Computed values

transition-state theory on HSE06-D3(BJ)//r²SCAN+rVV10 with a ωB97M-V cluster correction gives the etch step (*O)3GeF + H2O(g) → (*O)2GeF(OH) + *OH (H2O breaking the Ge-O back bond; Ge in place of the reacting Si atom) on SiO2(101) surface in the α-cristobalite phase with a silanol number of 4.9 OH/nm² (single silanols) (periodic slab with a lateral area of 1.63 nm²) (remark: r2SCAN+rVV10 missed its lab check on barriers; a higher saddle may lie on the way) a decadic logarithm of the barrier-crossing frequency per vacant site in s⁻¹ from the gas at 1 Torr and 25 °C of -11.7, a decadic logarithm of the barrier-crossing frequency per vacant site in s⁻¹ from the gas at 1 Torr and 250 °C of -5.9, a decadic logarithm of the barrier-crossing frequency per vacant site in s⁻¹ from the gas at 1 Torr and 600 °C of -2.8, a log10 of the rate constant in s⁻¹ for reaction from the adsorbed state at 25 °C of -11.4, a log10 of the rate constant in s⁻¹ for reaction from the adsorbed state at 250 °C of -1.5 and a log10 of the rate constant in s⁻¹ for reaction from the adsorbed state at 600 °C of 3.8.
transition-state theory on HSE06-D3(BJ)//r²SCAN+rVV10 with a ωB97M-V cluster correction predicts that the etch step (*Si)GeCl3 + HCl(g) → *SiH + GeCl4(g) (HCl breaking the last Ge-Si back bond) on H-terminated Si(111) (one H per surface Si atom) (periodic slab with a lateral area of 1.15 nm²) (remark: r2SCAN+rVV10 missed its lab check on barriers) has a decadic logarithm of the barrier-crossing frequency per vacant site in s⁻¹ from the gas at 1 Torr and 25 °C of -39.1, a decadic logarithm of the barrier-crossing frequency per vacant site in s⁻¹ from the gas at 1 Torr and 250 °C of -21.0, a decadic logarithm of the barrier-crossing frequency per vacant site in s⁻¹ from the gas at 1 Torr and 600 °C of -11.3, a log10 of the rate constant in s⁻¹ for reaction from the adsorbed state at 25 °C of -33.6 and a log10 of the rate constant in s⁻¹ for reaction from the adsorbed state at 250 °C of -14.2.